Computed values

Crystal  System  Method  Remark  Reaction energy from the separated reactants to the adsorbed products [eV]
amorphous HfO2 with 6.7 OH per nm²  reaction HfCl4 → HfCl3* + Cl* at a full inhibitor layer of HCOOH (bound by HCOOH + OH* → CHO2* + H2O; 6.7 per nm²), less one molecule per cell,, 1.19 nm² cell  r2SCAN+rVV10  not checked against measurements; one patch of a glass that a learned potential made; other bonds change too  -1.81